Computed values

PBEsol on r2SCAN+rVV10 geometries predicts that a free-standing (111) film of 3 cation layers cut from polar orthorhombic (Pca21) HfO2 (polar axis c, with 4 × (O replaced by 2 F) on each face per 45 Å² cell) (remark: not checked against measurements; includes the effect of the field from its faces' net charge; it may have no barrier to the lower form; only metastable) has a surface excess energy per unit area, averaged over the top and bottom surfaces and referenced to the crystal and free HF and H$_{2}$O at 0 K of -0.745 J/m², an E$_{form}$ referenced to monoclinic P21/c bulk and free molecular HF and H$_{2}$O at 0 K of -288.0 meV per cation and a reaction energy ΔE$_{r}$ of the pristine film with HF, releasing H$_{2}$O, per O replaced by 2 F (negative if favourable) of -1.465 eV.
r2SCAN+rVV10 gives a free-standing (011) film of 8 cation layers cut from polar orthorhombic (Pca21) Hf0.5Zr0.5O2 (polar axis c, Hf and Zr in alternate planes, with 3 × (O added as a peroxide) on each face per 37 Å² cell) (remark: not checked against measurements; includes the effect of the field from its faces' net charge) a slab energy in excess of the bulk crystal and free O$_{2}$ at 0 K, divided by the total area of both surfaces of 2.499 J/m² and an energy with respect to the bulk monoclinic (P21/c) phase and isolated O$_{2}$ at 0 K of 769.5 meV per cation.